DFT results

r2SCAN meta-GGA predicts that sulfur substituting for oxygen (S_O) (next to 2 Pt) in Ca₂PtO₄ (Pbam) (1 in 16) has a ΔE_sub of 1.69 eV.
BEEF-vdW gives selenium substituting for sulfur (Se_S) (4-fold site) in BaCo₂S₃ (Cmcm) (1 in 12) (remark: doubtful: it includes the strain energy of another functional's geometry) a ΔE_sub of 0.63 eV.
HSE06 hybrid DFT gives chromium substituting for vanadium (Cr_V) in VMo₃ (Fm3̄m) (1 in 8) a ΔE_sub of 1.73 eV.
HSE06 hybrid DFT gives Co substituting for Cu in MgPd2Cu (C2/m) (1 in 8) a ΔE_sub of -0.10 eV.
r2SCAN meta-GGA gives lead substituting for indium (Pb_In) in InGa₃PAs₃ (R3m) (1 in 4) (remark: doubtful) a ΔE_sub of 1.65 eV.
rMS-RPBEl predicts that zinc substituting for aluminum (Zn_Al) (site 3 of 4) in GaAl₂N₂As (P3m1) (1 in 16) (remark: doubtful: it includes the strain energy of another functional's geometry) has a ΔE_sub of 1.00 eV.
DFT (PBEsol) gives zinc substituting for magnesium (Zn_Mg) (site 2 of 2) in beta-MgMoO₄ (1 in 4) a ΔE_sub of 3.16 eV.
PET-OMat-S (machine-learned potential) gives calcium substituting for sodium (Ca_Na) (site 2 of 3) in Na₂PdO₃ (C2/m) (1 in 12) a ΔE_sub of -2.87 eV.
SOGGA predicts that antimony substituting for tin (Sb_Sn) (site 2 of 2) in TiPd₁₂Sn₃ (P4/mmm) (1 in 6) has a ΔE_sub of 0.50 eV.
HSE06 hybrid DFT gives ruthenium substituting for molybdenum (Ru_Mo) in A15 Mo₃Al (Pm3̄n) (1 in 24) a ΔE_sub of 0.03 eV.
DFT (PBEsol) predicts that cobalt substituting for platinum (Co_Pt) (next to 4 Al, 4 Ni and 4 Pt) in Pt₄Ni₃Al₂ (C2/m) (1 in 16) has a ΔE_sub of 0.79 eV.
DFT-LDA predicts that zinc substituting for gallium (Zn_Ga) (14-fold site) in ScRuGa₃ (Pm3̄m) (1 in 18) (remark: doubtful: it includes the strain energy of another functional's geometry) has a ΔE_sub of 0.26 eV.
HSE06 hybrid DFT predicts that Zn substituting for Al (site 3 of 4) in CdAl4As4S (R3m) (1 in 16) (remark: doubtful: it includes the strain energy of another functional's geometry) has a ΔE_sub of 1.72 eV.
MACE-MPA-0+D3(BJ) (machine-learned potential) predicts that As substituting for Si in BaSi2 (P4332) (1 in 16) has a ΔE_sub of -0.43 eV.
r²SCAN+rVV10 gives sodium substituting for iron (Na_Fe) (next to 4 Fe and 4 Si) in gupeiite (Fe₃Si) (1 in 24) a ΔE_sub of 2.87 eV.
r2SCAN meta-GGA predicts that niobium substituting for aluminum (Nb_Al) in AlB₂ (P3̄m1) (1 in 18) has a ΔE_sub of -1.84 eV.
MACE-MPA-0 (machine-learned potential) predicts that Mn substituting for Au in A15 Ta3Au (Pm-3n) (1 in 8) has a ΔE_sub of 0.01 eV.
MACE-MPA-0 (machine-learned potential) predicts that palladium substituting for nickel (Pd_Ni) in Ni₃C (R3̄c) (1 in 24) has a ΔE_sub of 0.64 eV.
r2SCAN meta-GGA gives chlorine substituting for sulfur (Cl_S) (3-fold site) in AgPbAsS₃ (P2₁/c) (1 in 12) a ΔE_sub of -0.21 eV.
r2SCAN meta-GGA predicts that nitrogen substituting for sulfur (N_S) in MgCu₂SiS₂Se₂ (C2) (1 in 8) has a ΔE_sub of 1.55 eV.
SevenNet-l3i5 (machine-learned potential) gives aluminum substituting for tin (Al_Sn) in Pd₉Sn₂Bi (P4/mmm) (1 in 4) a ΔE_sub of -0.46 eV.
r²SCAN+D3(BJ)-ATM gives Y substituting for In in InS (Pnnm) (1 in 16) (remark: doubtful: it relaxed to a cell whose proportions differ from the given one's by over 8%) a ΔE_sub of -2.35 eV.
SOGGA gives Ga substituting for Ge (site 4 of 5) in Ge15Si (Fmm2) (1 in 30) (remark: doubtful: it includes the strain energy of another functional's geometry) a ΔE_sub of 0.16 eV.
r²SCAN+D3(BJ)-ATM+SOC predicts that In substituting for Ga (site 4 of 7) in Ga7AlP2As6 (R3m) (1 in 21) (remark: doubtful: it includes the strain energy of another functional's geometry) has a ΔE_sub of 0.22 eV.
PET-OMAD-S (machine-learned potential) gives aluminum substituting for cadmium (Al_Cd) in CdInSbSe (R3m) (1 in 7) a ΔE_sub of 0.09 eV.
DFT-LDA predicts that calcium substituting for strontium (Ca_Sr) in SrPd₄Ag (F4̄3m) (1 in 4) (remark: doubtful: it includes the strain energy of another functional's geometry) has a ΔE_sub of -0.37 eV.
AM05 predicts that a substitutional rubidium impurity at the potassium site (next to 4 Bi, 1 K and 6 Na) in K3Na3Bi2 (P3m1, trigonal) (site fraction 1/12) (remark: doubtful: it includes the strain energy of another functional's geometry) has a ΔE_sub of 0.14 eV.
AM05 predicts that indium substituting for germanium (In_Ge) in Mn₃SnGe₂ (P6/mmm) (1 in 12) (remark: doubtful: it includes the strain energy of another functional's geometry) has a ΔE_sub of 1.25 eV.
MACE-MPA-0 (machine-learned potential) gives hafnium substituting for yttrium (Hf_Y) (8-fold site) in Y₃TaO₇ (Cmcm) (1 in 12) a ΔE_sub of 1.43 eV.
DFT (PBEsol) gives zirconium substituting for calcium (Zr_Ca) in CaMgY₂Au₄ (R3̄m) (1 in 4) a ΔE_sub of 0.46 eV.
optB88-vdW predicts that P substituting for B in CrB4 (Immm) (1 in 24) (remark: doubtful: it includes the strain energy of another functional's geometry) has a ΔE_sub of 1.77 eV.
r²SCAN+D3(BJ)-ATM predicts that Cu substituting for Se (site 1 of 2) in β-SeO2 (Pmc21) (1 in 16) (remark: doubtful: the cell's symmetry or starting geometry may have kept it from a lower structure) has a ΔE_sub of 3.03 eV.